Computed values

r²SCAN gives orthorhombic ZrNbAs in Pnma, no. 62 an elastic stiffness constant C44 of 107 GPa, an elastic stiffness constant C55 of 78.6 GPa and an elastic stiffness constant C66 of 126 GPa.
r²SCAN predicts that TbVB4 in Pbam has an elastic stiffness constant C44 of 225 GPa, an elastic stiffness constant C55 of 221 GPa and an elastic stiffness constant C66 of 226 GPa.
r²SCAN predicts that monoclinic GeIrS in P2_1/c, no. 14 has an elastic stiffness constant C11 of 276 GPa, an elastic stiffness constant C12 of 79.2 GPa, an elastic stiffness constant C13 of 87.6 GPa, an elastic stiffness constant C22 of 352 GPa, an elastic stiffness constant C23 of 84.7 GPa and an elastic stiffness constant C33 of 296 GPa.
r²SCAN predicts that monoclinic Y2CoGe2 in C2/m, no. 12 has an elastic stiffness constant C11 of 158 GPa, an elastic stiffness constant C12 of 67.7 GPa, an elastic stiffness constant C13 of 41.6 GPa, an elastic stiffness constant C22 of 184 GPa, an elastic stiffness constant C23 of 48.4 GPa and an elastic stiffness constant C33 of 179 GPa.
r2SCAN+rVV10 gives orthorhombic ordered Mg0.5Zn0.5Se in Pmc2_1, no. 26 an elastic stiffness constant C44 of 19.3 GPa, an elastic stiffness constant C55 of 17.4 GPa and an elastic stiffness constant C66 of 18.7 GPa.
r²SCAN predicts that RbNb2PS10 in Pc has an elastic stiffness constant C44 of 11.7 GPa, an elastic stiffness constant C55 of 12.5 GPa, an elastic stiffness constant C66 of 5.0 GPa, an elastic stiffness constant C15 of 1.9 GPa, an elastic stiffness constant C25 of 0.0 GPa and an elastic stiffness constant C35 of -19.6 GPa.
r2SCAN+rVV10 predicts that trigonal ordered CdTe0.5Se0.5 in P3m1, no. 156 has an elastic stiffness constant C11 of 65.9 GPa, an elastic stiffness constant C12 of 40.3 GPa, an elastic stiffness constant C13 of 33.8 GPa, an elastic stiffness constant C33 of 76.9 GPa, an elastic stiffness constant C44 of 11.2 GPa and an elastic stiffness constant C14 of -1.1 GPa.
r2SCAN+rVV10 predicts that monoclinic Sr2CaAl2Sb4 in C2/m, no. 12 has an elastic stiffness constant C11 of 67.0 GPa, an elastic stiffness constant C12 of 19.9 GPa, an elastic stiffness constant C13 of 18.1 GPa, an elastic stiffness constant C22 of 82.3 GPa, an elastic stiffness constant C23 of 30.3 GPa and an elastic stiffness constant C33 of 71.1 GPa.
r²SCAN predicts that CrPd2Si3 in Pmc21 has an elastic stiffness constant C44 of 60.4 GPa, an elastic stiffness constant C55 of 112 GPa and an elastic stiffness constant C66 of 125 GPa.
r²SCAN gives orthorhombic ordered Sr0.5Ca0.5Al in Amm2, no. 38 an elastic stiffness constant C44 of 21.5 GPa, an elastic stiffness constant C55 of 18.1 GPa and an elastic stiffness constant C66 of 29.3 GPa.
r²SCAN gives Mg6PdSn in P4/mmm an elastic stiffness constant C11 of 86.1 GPa, an elastic stiffness constant C12 of 33.7 GPa, an elastic stiffness constant C13 of 47.0 GPa, an elastic stiffness constant C33 of 73.1 GPa, an elastic stiffness constant C44 of 33.3 GPa and an elastic stiffness constant C66 of 34.8 GPa.
r2SCAN+U predicts that Ca2ScWO6 in P21/c has an elastic stiffness constant C11 of 265 GPa, an elastic stiffness constant C12 of 135 GPa, an elastic stiffness constant C13 of 95.7 GPa, an elastic stiffness constant C22 of 269 GPa, an elastic stiffness constant C23 of 97.8 GPa and an elastic stiffness constant C33 of 284 GPa.
r²SCAN predicts that Mn9Au31 in P4/m has an elastic stiffness constant C11 of 178 GPa, an elastic stiffness constant C12 of 115 GPa, an elastic stiffness constant C13 of 129 GPa, an elastic stiffness constant C33 of 169 GPa, an elastic stiffness constant C44 of 50.8 GPa and an elastic stiffness constant C66 of 31.6 GPa.
r2SCAN+rVV10 gives monoclinic KLiPbS2 in C2/m, no. 12 (remark: elastically unstable) an elastic stiffness constant C46 of 0.7 GPa.
r²SCAN gives cubic HfNiPdZn in F-43m, no. 216 an elastic stiffness constant C11 of 191 GPa, an elastic stiffness constant C12 of 154 GPa and an elastic stiffness constant C44 of 58.6 GPa.
r²SCAN gives monoclinic Ca2LaNi4Ga2 in C2/m, no. 12 an elastic stiffness constant C44 of 46.2 GPa, an elastic stiffness constant C55 of 19.5 GPa, an elastic stiffness constant C66 of 24.3 GPa, an elastic stiffness constant C15 of -5.1 GPa, an elastic stiffness constant C25 of -4.3 GPa and an elastic stiffness constant C35 of 8.5 GPa.
r²SCAN gives tetragonal LaIr4B4 in P4_2/n, no. 86 an elastic stiffness constant C11 of 345 GPa, an elastic stiffness constant C12 of 167 GPa, an elastic stiffness constant C13 of 188 GPa, an elastic stiffness constant C33 of 415 GPa, an elastic stiffness constant C44 of 91.5 GPa and an elastic stiffness constant C66 of 95.0 GPa.
r²SCAN gives RbIn4 in I4/mmm an elastic stiffness constant C11 of 46.8 GPa, an elastic stiffness constant C12 of 19.1 GPa, an elastic stiffness constant C13 of 21.3 GPa, an elastic stiffness constant C33 of 62.6 GPa, an elastic stiffness constant C44 of 13.3 GPa and an elastic stiffness constant C66 of 16.5 GPa.
r2SCAN+U predicts that rhombohedral Ni2Fe3Sn(PO4)6 in R3, no. 146 has an elastic stiffness constant C11 of 227 GPa, an elastic stiffness constant C12 of 112 GPa, an elastic stiffness constant C13 of 79.8 GPa, an elastic stiffness constant C33 of 187 GPa, an elastic stiffness constant C44 of 45.1 GPa and an elastic stiffness constant C14 of 2.0 GPa.
r²SCAN predicts that hexagonal Y3Mg3RhAu2 in P-62m, no. 189 has an elastic stiffness constant C11 of 101 GPa, an elastic stiffness constant C12 of 64.7 GPa, an elastic stiffness constant C13 of 69.9 GPa, an elastic stiffness constant C33 of 90.4 GPa and an elastic stiffness constant C44 of 28.8 GPa.
r2SCAN+rVV10 predicts that triclinic Cu2AuF8 in P-1, no. 2 has an elastic stiffness constant C45 of -4.1 GPa, an elastic stiffness constant C46 of -0.9 GPa and an elastic stiffness constant C56 of -4.6 GPa.
r²SCAN gives orthorhombic Y5MgAg6 in Immm, no. 71 an elastic stiffness constant C11 of 104 GPa, an elastic stiffness constant C12 of 54.1 GPa, an elastic stiffness constant C13 of 45.2 GPa, an elastic stiffness constant C22 of 91.4 GPa, an elastic stiffness constant C23 of 56.2 GPa and an elastic stiffness constant C33 of 103 GPa.
r²SCAN predicts that rhombohedral Ba6Pt2Ag in R3, no. 146 has an elastic stiffness constant C15 of -1.5 GPa.
r²SCAN gives rhombohedral Sr3Sc(BO3)3 in R-3, no. 148 an elastic stiffness constant C15 of 11.7 GPa.